First-principles data

r2SCAN run on Co2ZrSi2 (#139), under biaxial strain of +1.5% in the (100) plane finished: electronic DOS in a window of about ±0.2 eV centered on the Fermi energy = 0.446 states/eV per atom, average in-plane stress (σ_xx + σ_yy)/2 (tensile > 0) = 5.363 GPa
optPBE-vdW run on C6H16O4P2 (#2), under 8 GPa finished: theoretical band-gap energy = 3.20 eV
r2SCAN+rVV10 run on PbB2F8 (P-3m1) finished: ρ = 4.590 g/cm3, average nearest-neighbor distance = 1.497 angstrom, lattice constant a = 5.860 angstrom, cell length c = 4.633 angstrom, mean bond length between the Pb site and its 6 nearest neighbours = 2.461 angstrom
r2SCAN+rVV10 run on ScPd5As (P4/mmm) finished: mean atomic volume = 15.8 Å³ per atom
MACE-MPA-0 (machine-learned potential) run on Cu2PbGeS2Se2 (#5) finished: isotropic shear modulus μ (Hill approximation) = 9.88 GPa, Young's modulus (Voigt–Reuss–Hill average) = 27.58 GPa, VRH Poisson's ratio = 0.396, polycrystalline longitudinal sound velocity = 3.162 km s⁻¹, transverse sound velocity v_t of the polycrystalline aggregate = 1.312 km s⁻¹, elastic-constant Debye temperature T_D = 155.9 K
r2SCAN run on Ti2Nb3Ru5 (#123), under 10 GPa finished: electronic DOS in a window of about ±0.2 eV centered on the Fermi energy = 0.837 states/eV per atom
PBEsol run on Li2MgNi3H9 (#164), under biaxial strain of +1.5% in the (0001) plane finished: mean atomic volume = 6.9 Å³ per atom
M06-SX run on CaAu4In2 (#139) finished: theoretical band-gap energy = 0.00 eV
LDA run on V3C (Pnma) (remark: doubtful: it includes the strain energy of another functional's geometry) finished: ΔH_f = -0.39 eV per atom
r2SCAN run on GeSi2C2Sn (#119) finished: theoretical band-gap energy = 0.00 eV
vdW-DF3-opt1 run on SnWS2Se2 (P-3m1) finished: ΔH_f = -0.37 eV per atom
PBEsol+DMFT run on 1T-NbS2 finished: highest long-lived on-site d-electron moment in the paramagnetic (PM) phase = 0.162 Bohr magnetons, largest equal-time local magnetic moment of any d shell = 1.675 Bohr magnetons, quasiparticle mass enhancement = 1.115
r2SCAN+rVV10 run on Co2Sn3Pb (#42) finished: electronic DOS in a window of about ±0.2 eV centered on the Fermi energy = 0.482 states/eV per atom
PET-MAD-S 1.6 (machine-learned potential) run on BeCu2F4 (I-42m) finished: mean atomic volume = 10.7 Å³ per atom
MACE-MPA-0 (machine-learned potential) run on TiSi3VC5 (#156) finished: lowest optical phonon frequency at Γ (imaginary shown as negative) = 82.52 cm-1
r2SCAN run on Nb2Ni5Al (Pmmm) finished: mean atomic volume = 12.8 Å³ per atom
TM run on Hf8Ni4As3P (#8) finished: electronic DOS in a window of about ±0.4 eV centered on the Fermi energy = 0.638 states/eV per atom
MACE-MPA-0 (machine-learned potential) run on Rb3RhO4 (#139) finished: lowest optical phonon frequency at Γ (imaginary shown as negative) = -38.73 cm-1
PBEsol run on CuNiSbS3 (#19), under biaxial strain of +1% in the (001) plane (remark: doubtful: the gap is so narrow that the bands may be inverted) finished: average electron effective mass = 0.41 m₀
HSE06 run on Cu2InAlS2Se2 (P1), at 6 GPa finished: theoretical band-gap energy = 2.08 eV
PET-MAD-S 1.6 (machine-learned potential) run on Sr3Li2Zn2As4 (#164) finished: bulk modulus K = 48 GPa
r2SCAN+D3(BJ) run on ordered HfS0.5Se1.5 (#156), under biaxial strain of -3% in the (0001) plane finished: average in-plane stress (σ_xx + σ_yy)/2 (tensile > 0) = -5.320 GPa
r2SCAN run on NaLiZnTe2 (#119) (remark: doubtful: the cell is unstable against strain in DFT) finished: second-order elastic constant C11 = 62.07 GPa, second-order elastic constant C12 = 4.51 GPa, second-order elastic constant C13 = 9.13 GPa, second-order elastic constant C33 = 53.97 GPa, second-order elastic constant C44 = -42.87 GPa
PBEsol run on Nb2Fe2In (#127) finished: electronic DOS in a window of about ±0.2 eV centered on the Fermi energy = 0.853 states/eV per atom